Computed values

Calculations on N on O's site in MgSO4 (space group Pnma) (site 4c at 0.35 0.25 0.46, in the growth that favours it most) with r2SCAN with HSE06 band edges yield an E_form at the VBM (q = +1) of 2.27 eV, an E_form at the VBM (q = 0) of 3.42 eV and an E_form at the VBM (q = -1) of 6.45 eV.
With r2SCAN meta-GGA, we obtain for a random solid solution of CaSn₀.₁₂₅Zr₀.₈₇₅O₃ (space group #62) a mixing energy of -1.5 meV/atom, an Ω (regular solution model) of -0.070 eV per shared site, a density ρ of 4.73 g/cm^3 and an excess volume relative to Vegard's law of 0.0 %.
Calculations on the (011) surface plane of o-MgB₁₂C₂ (2 B termination above Mg) with r2SCAN meta-GGA yield a work function of 4.64 eV.
With r2SCAN meta-GGA, we obtain for the (101) surface plane of Ba₂SrWO₆ (space group #87) (a half-occupied layer of Sr termination above O, from the bulk band edges) an E_vac − E_VBM of 3.26 eV.
With r2SCAN meta-GGA, we obtain for the (01-12) surface of Sr5Al9 (space group R-3m) (ending in Sr over Al and Sr) a Δz of surface Sr (positive away from the slab center) of 0.02 Å.
Calculations on the (111) surface plane of Y₆Zn₂₃ (space group #225) (3 Zn termination above Zn and, on the other side, Zn termination above 3 Zn) with r2SCAN meta-GGA yield a γ_avg of 1.32 J/m^2 and an average of the principal surface stresses (mean of both faces, tension positive) of 1.5 N/m.
Calculations on the (310) surface plane of AgTaO(SeO₃)₂ (space group #63) (OSe (out of O₂Se) termination above 2 O, a half-occupied layer of Ag, Se, 2 O, O (out of O₂Se) and Ta₂O₂) with r2SCAN+rVV10 yield a direction-averaged surface stress (tensile positive) of 0.1 N/m.
Calculations on Sn on In's site next to a vacancy of Ga in CuAu-I ordered InGaAs2 (space group P-4m2) (an ordered alloy) with HSE06 hybrid DFT (remark: Sn_In–v_Ga can rearrange into a lower defect; shallow levels aren't counted) yield a highest stable q of -1 e and a most negative stable charge state of -2 e.